Computed values

Crystal; Space group; System; Theory; Result
Ga9Ir3Y2; Cmcm; -; r²SCAN; "Y 4d partial density of states at the Fermi level per eV per Y atom 0.43; Ir 5d partial density of states at the Fermi level per eV per Ir atom 0.29; Ga 4s partial density of states at the Fermi level per eV per Ga atom 0.027; Ga 4p partial density of states at the Fermi level per eV per Ga atom 0.16"
Pt3Y; P63/mmc; -; r²SCAN; "average Bader volume of Y 12.3 Å³; average Bader volume of Pt 18.9 Å³"
C14H6AgN7O3; Cm; -; r²SCAN + SOC; "hole-band spin splitting 12 meV; conduction band spin-splitting energy 2 meV"
La2MgRh4Sb3; P-4m2; -; r²SCAN; "Mg quadrupolar coupling constant CQ (absolute value) 2.79 MHz; highest zero-field quadrupole resonance frequency of the Mg nuclei 0.836 MHz"
Bi2NiSnO6; P21/c; 119Sn Mössbauer spectrum; r²SCAN; "Sn isomer shift relative to CaSnO3 or SnO2 0.22 mm/s; Sn Mössbauer ΔEQ -0.15 mm/s; Vzz at the Sn nucleus 1.69 ×10²¹ V/m²; ηQ(Sn) 0.77"
AgCMnY2; P4/mmm; -; r²SCAN; "shortest Mn–C distance 1.96 Å; shortest Y–C distance 2.49 Å; shortest Y–Ag distance 3.17 Å"
In2ZrSe3; P21/m; -; r²SCAN + SOC; "hole-band spin splitting 0.00 meV; spin-splitting parameter α of the valence band 0.00 eV Å; conduction band spin-splitting energy 0.00 meV; conduction-band spin-splitting coefficient α 0.00 eV Å"
Ag3Cl8Cu; C2/m; -; r²SCAN+U+rVV10; "shortest Cu–Cl distance 2.29 Å; shortest Ag–Cl distance 2.45 Å"
Ru2SnTa; I4/mmm; -; r²SCAN; "elastic modulus c11 370 GPa; elastic modulus c12 156 GPa; elastic modulus c13 170 GPa; elastic modulus c33 393 GPa; elastic modulus c44 100 GPa; elastic modulus c66 19.9 GPa"
B3BaF12; P63/m; -; r²SCAN; "average Bader volume of Ba 23.8 Å³; average Bader volume of B 1.0 Å³; average Bader volume of F 15.8 Å³"
Ca2O4V; P21/c; -; r²SCAN+U; "maximum spin moment within an atomic sphere 0.68 μB; stabilization energy of the best altermagnetic state over the best competing magnetic state -4.3 meV per magnetic atom"
AgHg3O6Sb; R-3c; -; r²SCAN; formation energy -0.74 eV/atom
Cl4Zr; P2/c; -; r²SCAN+rVV10; elastic modulus c46 -2.6 GPa
Cu2GeHgS3Se; Cm; -; r²SCAN + SOC; band gap Eg including spin-orbit coupling (r2SCAN) 0.22 eV
La3Rh2Zn4; C2/m; -; r²SCAN; N(EF) 0.65 per eV per atom
AuGa12La2; P4/nbm; -; r²SCAN; "average Bader volume of La 23.3 Å³; average Bader volume of Au 23.0 Å³; average Bader volume of Ga 19.4 Å³"
Hf2Ni4ScSi4; Immm; -; r²SCAN; "average QTAIM charge of Sc 1.53 e; average QTAIM charge of Hf 1.67 e; average QTAIM charge of Ni -0.62 e; average QTAIM charge of Si -0.60 e"
Cs4V2Se7; C2/m; -; HSE06; theoretical band-gap energy 1.45 eV
Cu2O19Rb2Si8; P21/m; -; r²SCAN; theoretical smallest direct band-gap energy Eg,dir 2.20 eV
B2BaLaPt8; P6/mmm; -; r²SCAN; "Drude plasma frequency 3.66 eV; square root of the mean-square Fermi velocity 5.75 ×10⁵ m/s; resistivity–mean free path product (ρλ) 22.5 ×10⁻¹⁶ Ω m²; minimum plasma frequency 2.61 eV; maximum plasma energy ħω_p 5.16 eV; ρλ product along the best axis 12.3 ×10⁻¹⁶ Ω m²"
OSeZr; P213; -; r²SCAN shifted to the HSE06 gap; "direct absorption onset at α = 10 μm⁻¹ 3.72 eV; α at 589 nm (direct transitions only) 0.00 per μm; ideal solar cell efficiency for a 0.5 μm thick absorber with direct absorption only 0.6 %"
Al6NbTi; P4/mmm; -; r²SCAN; "average Bader volume of Ti 12.1 Å³; average Bader volume of Nb 20.5 Å³; average Bader volume of Al 15.5 Å³"
Li3Np3S8U; R-3m; -; r²SCAN; "shortest U–S distance 2.72 Å; shortest Li–S distance 2.79 Å; shortest Np–S distance 2.81 Å"
C10H22CoN4O16P4; P-1; -; HSE06; size of the largest magnetic moment inside any cobalt atomic sphere 2.65 μB